Computed values

| Formula | Case | Method | Remark | out-of-plane IR intensity per cell [km/mol] |
|---|---|---|---|---|
| α-cristobalite SiO2(101) with 4.9 single silanols per nm² | band of the O-H stretch of weakly hydrogen-bonded OH bonded to Si (the higher in wavenumber of 2 such; one mode per cell) at the reacting site after the step O-H* + BCl3 → O-BCl2* + HCl, 1.6 nm² cell | r2SCAN+rVV10 | not checked against measurements; the product may have lower forms | 1.9 |